a-InGaZnO4 (cooling rate 270 K/ps), O atom (bonded to 2 In, 1 Ga and 1 Zn at 1.93 to 2.22 Å), defect-free quenched configuration #4 by LAK on r²SCAN geometries (remark: such values missed their lab check; a learned potential made the glass) → quadrupole coupling C_Q of ¹⁷O -2.45 MHz